Calculated properties

## FeCa4O5 (I4/m), (001) face, thickness t = 9.4 Å
HISS results
magnetic moment: 0.4 Bohr magnetons per atom

## GaVO3 (Cmcm), (010) face, thickness t = 12.1 Å
r2SCAN results
remark: not the ground state
E_surf: 1.1 J m-2

## Y4AsSe3 (Pm-3m), neutral As_i, supercell size: 32 atoms
HSE06 results
DOS within ~0.4 eV of EF: 0.316 states/eV per atom

## Cd3MgSeSTe2 (Cm)
PET-OMat-S (machine-learned potential) results
Hill shear modulus: 14.86 GPa
Hill-averaged Young's modulus: 39.72 GPa
Γ-point frequency of the computational cell's topmost phonon branch: 277.7 cm-1
E_mix (ref. MgCd3S2Te2 and MgCd3Se2Te2, both Cm): 0.028 meV/atom
Poisson's ratio νH in the Hill approximation: 0.337
speed of sound (longitudinal, polycrystalline): 3.524 km s⁻¹

## In7P2As3Sb2 (Cm)
r2SCANh results
calculated max. energy gap near EF: 0.228 eV
calculated electronic gap between occupied and empty levels: 0.228 eV

## IrBaGe (P213), (001) face, thickness t = 10.1 Å
rev-vdW-DF2 results
DOS within ~0.2 eV of EF: 0.465 states/eV per atom

## A15 Fe, (001) face, thickness t = 7.2 Å
PBEsol results
workfunction: 4.1 eV
experiment: Fe (Im-3m): work function = 4.4 eV ((001) face, approximate value)

## Rh6NiAl5 (Cmmm), (010) surface, 12.6 Å film
PBEsol results
magnetic moment: 0.1 Bohr magnetons per atom

## NiV2F12 (P-1), sheet, 2 layers
r2SCAN+rVV10 results
remark: doubtful
electron effective mass: 8.38 m₀

## AlFe3Y2 (P63/mmc), (10-10) face, thickness t = 13.4 Å
vdW-DF2 results
DOS within ~0.2 eV of EF: 1.125 states/eV per atom
spin polarisation near the Fermi level: -32.13 %
maximum local spin moment: 2.078 Bohr magnetons

## Zn2GeO4 (I41/amd), Ga substituting for Ge, 1 in 4
r2SCAN results
net spin magnetic moment per cell: 1 Bohr magnetons
maximum local spin moment: 0.105 Bohr magnetons

## Y2Re3NiSi4 (P-4m2)
r2SCAN results
DOS within ~0.4 eV of EF: 0.580 states/eV per atom